First-principles data

Q: What does DFT (PBEsol) give for CdHgSe2 in No. 156?
A: The V/N is 28.6 Å³ per atom.

Q: What does r²SCAN+D3(BJ) give for Bi3SbTe6 in No. 160 ((0001)-plane biaxial strain: -0.5%)?
A: The V/N is 34.2 Å³ per atom.